First-principles data

S_Se + V_Se (same atomic plane) in a free-standing 2H-WSe$_2$ ML; r2SCAN+rVV10 (remark: a lower bound, as the guest's own compounds aren't counted; not checked against measurements); formation energy when neutral (W-rich, with S from α-S) 0.83 eV; formation energy when neutral (Se-rich, with S from α-S) 2.45 eV
Te_S + V_S pair on opposite faces of a free-standing 2H-WS$_2$ monolayer; rev-vdW-DF2 (remark: a lower bound, as the guest's own compounds aren't counted; not checked against measurements); formation energy when neutral (W-rich, with Te from solid Te) 1.90 eV; formation energy when neutral (S-rich, with Te from solid Te) 4.39 eV